First-principles data

Calculations on ZnFe2Hf3 [P4/mmm, #123] with r²SCAN yield a log-log slope of magnetic moment versus volume of 2.65 and a bulk modulus −V(∂P/∂V) of 133 GPa.
With r2SCAN+U, we obtain for Cs2RbCrOF5 [Fmm2] an effective electron mass in the b direction of 6.0 m₀, an electron effective mass m_e* along the a direction of 6.2 m₀ and a m_e* along c of 12 m₀.
With r2SCAN+rVV10, we obtain for Nb2NiSe6 [C2/m] a reflectivity for light of wavelength 450 nm of 34 %, a reflectivity for light of wavelength 550 nm of 38 %, a reflectivity for light of wavelength 633 nm of 39 % and a reflectivity for light of wavelength 650 nm of 40 %.
With r²SCAN, we obtain for Au4Ag2Mg3 [C2/c, #15] a (ρλ)_max (worst transport axis) of 19.1 ×10⁻¹⁶ Ω m².
With r2SCAN+rVV10, we obtain for Bi4In2CaSr2 [C2/m, #12] a theoretical band-gap energy (incl. SOC) of 0.00 eV.
Calculations on BiAgCaTe3 [P21/m, #11] with r2SCAN+rVV10 shifted to the HSE06 gap yield a long-wavelength refractive index of 3.58, an electronic dielectric constant of 12.8, a refractive index n (λ = 589 nm) of 4.95, a static electronic birefringence of 0.232, a birefringence Δn at 589 nm of 0.522 and an E_onset (direct absorption, α = 1/μm) of 1.83 eV.
Calculations on Rh2Ni2Co3 [C2/m, #12] with r²SCAN yield a local magnetic moment on Ni of 0.87 Bohr magnetons and a local magnetic moment on Rh of 0.91 Bohr magnetons.
With r²SCAN, we obtain for Ga7AuY2 [P4mm, #99] a DOS at the Fermi level (SOC included) of 0.19 per eV per atom.
With r²SCAN, we obtain for CrTaTi [Amm2, #38] a theoretical band-gap energy (incl. SOC) of 0.00 eV.
Calculations on InBF4 [Pmn21, #31] with r²SCAN yield a V_zz(In) of -3.43 ×10²¹ V/m², an EFG asymmetry (In) of 0.56, an absolute value of the nuclear quadrupole coupling constant of indium of 64.1 MHz, a position of the highest-frequency peak in the indium NQR spectrum of 10.4 MHz, a V_zz(B) of 0.15 ×10²¹ V/m² and an EFG asymmetry (B) of 0.09.
With r²SCAN, we obtain for HgLiCsF4 [P21/m, #11] a ⟨V_Bader⟩(Cs) of 34.7 Å3, a ⟨V_Bader⟩(Li) of 2.8 Å3, a ⟨V_Bader⟩(Hg) of 17.9 Å3 and a ⟨V_Bader⟩(F) of 15.6 Å3.
With r2SCAN+U, we obtain for NiNaP3O9 [R3, #146] a number of electrons in occupied 3d states per Ni atom of 8.2, a VBM-referenced center of mass of the occupied Ni 3d partial DOS of -1.62 eV, a number of electrons in occupied 3p states per P atom of 1.1, a VBM-referenced center of mass of the occupied P 3p partial DOS of -5.78 eV, a number of electrons in occupied 2p states per O atom of 5.0 and a VBM-referenced center of mass of the occupied O 2p partial DOS of -3.13 eV.